Within ωB97M-V//ωB97X-D3(BJ), the gas-phase dissociative ionization e⁻ + Htfac → CH3C(O)CHC(CF2)OH + F⁺ + 2 e⁻ (parent molecule: trifluoroacetylacetone (enol)) is found to have a thermochemical reaction threshold ΔE(0 K) of 22.34 eV. *SiCl3F → *SiCl2F + *Cl on NiSi2(111) (Si-terminated) was studied in rev-vdW-DF2 (remark: this method missed its lab check), where its intrinsic activation energy of the surface step, from the adsorbed reactant equals 0.74 eV and its E_a,app (from the gas-phase reactant) equals 0.35 eV. Within ωB97M-V//ωB97X-D3(BJ), the gas-phase dissociative ionization e⁻ + FeCpCl(CO) → FeCl(CO) + Cp⁺ + 2 e⁻ (remark: not checked against measurements; a ground state's spin is unsure) is found to have a thermochemical reaction threshold ΔE(0 K) of 10.90 eV. Within r2SCAN, the extrinsic (extra-plane) stacking fault on (111) in Al [Fm-3m] (remark: rough) is found to have a dilatation normal to the fault plane of 0.04 Å. Within ωB97M-V//r2SCAN+rVV10, the ligand transfer F* + NbCl5 → Cl* + NbFCl4, which hands Cl to a top Hf atom (originally bonded to 5 F and 1 O) on amorphous HfO2 with 6.7×10¹⁴ F atoms/cm² (1.19 nm² surface cell) (remark: r2SCAN+rVV10 missed its lab check on barriers; a higher saddle may lie on the way; a lower path may exist; one patch of a glass that a learned potential made; the barrier may be largely the molecule's release from another site; the ligand ends on another atom; the surface is metastable, as it has a lower form) is found to have an effective barrier including desorption, defined as the largest rise from any state to a later state of 1.52 eV. polar o-Hf0.5Zr0.5O2 co-doped on the cation sublattice with Sc (12.5%) and Ta (12.5%) (σ = 0, one Hf12Zr12Sc4Ta4O64 SQS supercell, coherent polarization reversal with polar/spacer layer exchange) was studied in PBEsol (remark: not checked against measurements), where its reaction energy of polarization switching, E_final − E_initial, without dopant rearrangement equals 1.3 meV per formula unit and its P_sp (half the switching charge along c) equals 55.0 μC/cm2. the intermediate in the aqueous cleavage of the Si-N bond of Si(OH)3-NHSiH3 (a cluster model of silicon nitride) by HF with H3PO4 (3 further explicit waters, etchant at 1 mol/L, its parts already together, associative path; at this point: adduct) was studied in ωB97M-V/SMD//B3LYP-D4, where its Wiberg bond order between the central Si and the leaving N equals 0.41, its charge of the central Si in Knizia's intrinsic atomic orbital scheme equals 1.90 e, its IAO charge on the leaving N equals -0.94 e and its Wiberg bond order of the new Si–F bond equals 0.52. Within B2GP-PLYP-D3(BJ)//ωB97X-D3(BJ), the dipolar dissociation (DD) channel e⁻ + RhFCl → Cl⁻ + [RhF]⁺ + e⁻ (gas phase) (remark: not checked against measurements) is found to have a thermochemical reaction threshold ΔE(0 K) of 9.12 eV. the third transition state in the aqueous cleavage of the Si-O bond of Si(OSiH3)2(OCH3)-OSiH3 (a cluster model of SiO2) by HF (3 further explicit waters, etchant at 1 mol/L, associative path; at this point: Si-O breaks) was studied in B3LYP-D4/C-PCM, where its Si–O(leaving group) distance equals 2.239 Å and its magnitude of the imaginary vibrational frequency equals 106 cm⁻¹. Within r2SCAN+rVV10//rev-vdW-DF2, solid Ru(C5H4F)2 (C5H4F has SMILES Fc1cc[cH-]c1) (molecular solid, P21/c, 4 f.u. per primitive cell, assumed isostructural with the iron analogue) (remark: the same calculation in rev-vdW-DF2 missed its lab check on differences between like compounds) is found to have an electronic energy change on sublimation (no vibrational terms) of 108.6 kJ mol⁻¹ and a sublimation enthalpy ΔH_sub at 298 K of 102.7 kJ mol⁻¹. the reactant complex of the gas-phase silylation Cu(Me-amd) + Si2H6 → Cu(SiH3) + SiH3N(C(CH3)(NCH3))(CH3) (singlet; Me-amd: N,N'-dimethylacetamidinate) was studied in ωB97M-V//ωB97X-D3(BJ) (remark: not checked against measurements), where its enthalpy relative to the separated reactants at 298 K equals -100.0 kJ mol⁻¹. Within r2SCAN, L1_2-ordered Al3Li(111) with a single N adatom per supercell (simulation cell covering 111 Å² of surface) (remark: not checked against measurements) is found to have a fraction of reflected electrons with conserved in-plane wavevector of 0.58 and a proportion of electrons scattered into another band on reflection of 0.37. gaseous SbOCl2 (name: dichlorooxoantimony) was studied in binary-encounter-Bethe (BEB) theory on Hartree-Fock orbitals with an ωB97M-V threshold (remark: not checked against measurements), where its total electron impact ionisation cross-section at 12 eV equals 0.182 Å², its total electron impact ionisation cross-section at 15 eV equals 1.21 Å², its total electron impact ionisation cross-section at 20 eV equals 3.79 Å², its total electron impact ionisation cross-section at 30 eV equals 7.34 Å², its total electron impact ionisation cross-section at 50 eV equals 10.2 Å² and its total electron impact ionisation cross-section at 70 eV equals 10.8 Å². As measured, Cu4RbS3 (P4/mmm) has a = 3.928, c = 9.43 Å (KCu4S3 type, single crystal, X-ray diffraction). Within r2SCAN, Cu4RbS3 [P4/mmm] is found to have an a-axis lattice constant of 3.892 Å and a unit-cell edge length c of 9.479 Å. Within HSE06 on r2SCAN geometries, an O atom (bonded to 2 In and 1 Ga at 1.83 to 2.13 Å) in a-In–Ga–Zn–O with cation ratio In:Ga:Zn = 1:4:1 (pristine, quenched model 2) (remark: such values missed their lab check; a learned potential made the glass; the sign means little, as η is near 1) is found to have a C_Q (e²qQ/h) of ¹⁷O of 4.44 MHz. Within optB88-vdW//rev-vdW-DF2, Al(C2H5)2Cp adsorbed on Al/Ir-terminated IrAl(110) (remark: the same calculation in rev-vdW-DF2 missed its lab check on binding energies) is found to have an adsorption Gibbs free energy ΔG_ads(T, p) at T = 200 °C and p = 10 Pa, harmonic approximation of -1.30 eV, an adsorption Gibbs free energy ΔG_ads(T, p) at T = 300 °C and p = 10 Pa, harmonic approximation of -0.95 eV and an adsorption Gibbs free energy ΔG_ads(T, p) at T = 400 °C and p = 10 Pa, harmonic approximation of -0.60 eV. Within HSE06 (partly with r2SCAN force constants) + T-matrix and Boltzmann transport, Gd on Al's site in wurtzite AlN [P63mc] (neutral, 1e20 defects/cm³, averaged over directions) (remark: the same calculation in r2SCAN missed its lab check) is found to have a lattice thermal conductivity suppression (1 − κ_L/κ_L,0) at 300 K of 67 % and a Δ(1/κ) at 300 K of 5.9 m K/kW. a single In adatom on Si(111), with one H on each top Si atom was studied in r2SCAN+rVV10 (remark: a lower site between the capping atoms may have been missed), where its nearest-neighbor H distance at the lowest-energy site equals 2.54 Å, its Δz from the clean surface's topmost atom, at the most stable binding site equals 0.72 Å, its Bader charge at the lowest-energy site equals 0.50 e and its magnitude of the adatom's Hirshfeld magnetic moment (spin only) at the lowest-energy site equals 0.26 μB. An O atom (bonded to 1 In, 1 Ga and 1 Zn; 2.80 Å from the defect) at an O vacancy holding one H (charge +1; as H on metal; the missing O was bonded to 3 In and 1 Ga; nearest metals In at 2.0 Å, Ga at 2.0 Å, In at 2.7 Å, In at 3.3 Å and Ga at 3.6 Å) in a-In–Ga–Zn–O with cation ratio In:Ga:Zn = 2:1:1 was studied in LAK on r2SCAN geometries (remark: such values missed their lab check; a learned potential made the glass), where its C_Q (e²qQ/h) of ¹⁷O equals 4.23 MHz. Within a collision-limit estimate on ωB97M-V//PBE0-D3(BJ), the gas-phase reaction ScCl3(OH2) → ScCl3 + H2O (remark: not checked against measurements) is found to have a log10 of the upper limit to the high-pressure-limit rate constant (s⁻¹) at 200 °C of 3.1, a log10 of the upper limit to the high-pressure-limit rate constant (s⁻¹) at 300 °C of 5.4 and a log10 of the upper limit to the high-pressure-limit rate constant (s⁻¹) at 400 °C of 7.0. the isolated neutral Ag–W diatomic system (collision: head-on, energy: CM frame, electronic state: lowest found) was studied in scalar-relativistic ωB97M-V (remark: not checked against measurements), where its distance of closest approach at 300 eV equals 0.962 Å, its distance of closest approach at 1000 eV equals 0.730 Å and its distance of closest approach at 3000 eV equals 0.537 Å. dissociative electron attachment to gas-phase RuF(CO) yielding F⁻ and Ru(CO) was studied in CCSD(T)//ωB97X-D3(BJ) (remark: not checked against measurements), where its thermochemical reaction threshold ΔE(0 K) equals 1.05 eV. Within optB88-vdW//rev-vdW-DF2, the reaction Ru(CH3)Cp(CO)2(g) + 8 O2(g) → Ru(s) + 6 CO2(g) + 2 CO(g) + 4 H2O(g) (remark: this method missed its lab check, putting depositions too far uphill) is found to have a reaction energy (electronic) of -31.97 eV, a reaction Gibbs energy at 200 °C with all gaseous species at partial pressures of 1 bar of -33.66 eV, a reaction Gibbs energy at 300 °C with all gaseous species at partial pressures of 1 bar of -34.03 eV and a reaction Gibbs energy at 400 °C with all gaseous species at partial pressures of 1 bar of -34.41 eV. Within r2SCAN + spin-orbit coupling + Boltzmann transport with a constant mean free path, InLa2Si2 [Pbam] (r2SCAN-relaxed structure, c < a < b) (remark: the same calculation in r2SCAN missed its lab check; a component's sign depends on the scattering that is assumed; so anisotropic that a polycrystal's value can lie far from the mean) is found to have a normal Hall coefficient at 295 K (low field along a, negative for n-type conduction) of 2.85 ×10⁻¹⁰ m³/C, an ordinary low-field Hall coefficient R_H for B ∥ b at 295 K (negative for electrons) of 2.17 ×10⁻¹⁰ m³/C, a weak-field ordinary Hall constant at 295 K for a c-axis field (positive if hole-like) of 31.7 ×10⁻¹⁰ m³/C and an ordinary R_H at 295 K (low-field limit, directional average, negative if electron-like) of 12.3 ×10⁻¹⁰ m³/C. Mg2Ni3P [R-3m] (crystal structure from r2SCAN) was studied in LAK, where its G/A (ballistic) across (0001) equals 1.00 ×10¹⁵ S/m², its G/A (ballistic) across (10-10) equals 0.522 ×10¹⁵ S/m², its G/A (ballistic) across (11-20) equals 0.505 ×10¹⁵ S/m² and its G/A (ballistic) across (10-11) equals 0.564 ×10¹⁵ S/m². An O atom (neighbours Zn at 1.93 Å (which has 4 O), In at 2.03 Å (6 O), In at 2.25 Å (6 O)) in a-In–Ga–Zn–O with cation ratio In:Ga:Zn = 5:1:6 (pristine structure from quench run 4, 1 eV line broadening, absolute energy scale set by the measured peak of ZnO) was studied in r2SCAN with half a core hole (remark: such values missed their lab check; a learned potential made the glass), where its oxygen K-edge XAS onset (0.25 Mb cross-section threshold) equals 531.12 eV, its center of mass of the O K-edge XAS spectrum between 528 and 548 eV equals 538.35 eV, its E_peak (O K-edge XAS, peak 1 of 2) equals 534.0 eV and its energy position of oxygen K-edge XANES peak 2 of 2 equals 539.5 eV. Within r2SCAN+rVV10, Pca21-phase ZrO2 with tin on 3.12% of its cation sites and charge-uncompensated vacancies on 3.12% of its O sites (stress-free, Zr31SnO62 SQS supercell, one configuration) is found to have a mass density ρ of 6.017 g cm⁻³ and an effective polar phonon wavenumber of 296 cm⁻¹. Within HSE06//r2SCAN+rVV10, Si0.5Ge0.5(100)-(2×1) with one Cl per dimer atom, after substituting F for 1.6 Cl per nm² (1.23 nm² surface cell) (remark: one random arrangement of the alloy; r2SCAN+rVV10 missed its lab check on level shifts) is found to have a surface-modification-induced change in vacuum level relative to the electrostatic potential at the slab center of 0.15 eV. Within r2SCAN+rVV10, the reaction CH4(g) + H* → CH3* + H2(g) (exchange with a surface group; the two bonds swap partners) at a surface Si atom on H-covered 4H-SiC(0001) (0.98 nm² cell) is found to have a ZPE correction to the activation barrier, relative to the adsorbed state of -0.08 eV, a zero-point vibrational energy (ZPVE) correction to the TS energy, relative to the separated reactants of -0.06 eV, a ZPE correction to the adsorption energy of the unreacted adsorbed state of 0.02 eV and a ΔZPE of reaction (separated reactants → separated products) of -0.17 eV. gaseous ZrCl3(NH3) (name: amminetrichlorozirconium) was studied in ωB97M-V//ωB97X-D3(BJ) (remark: not checked against measurements), where its adiabatic electron affinity equals 0.93 eV. The reaction Ni(PEt3)* + PEt3(g) → Ni(PEt3)2* at a top Ni atom (originally bonded to 5 Cl) on (10-14) NiCl2 surface (1.44 nm² surface cell) was studied in r2SCAN+rVV10 (remark: not checked against measurements; another spin state is close in energy), where its reaction energy ΔE for taking up the ligand equals -0.22 eV. Within LAK on r2SCAN geometries, an O atom (bonded to 1 Ga and 2 Zn; to 1 Ga and 3 Zn without the defect; 3.32 Å from the defect) at an O vacancy holding one H (charge +1; as H on metal; the missing O was bonded to 1 In and 3 Zn; nearest metals Zn at 1.9 Å, Zn at 1.9 Å, Zn at 1.9 Å, In at 2.4 Å and Zn at 3.4 Å) in a-In–Ga–Zn–O with cation ratio In:Ga:Zn = 1:1:4 (remark: such values missed their lab check; a learned potential made the glass) is found to have a C_Q (e²qQ/h) of ¹⁷O of -2.83 MHz.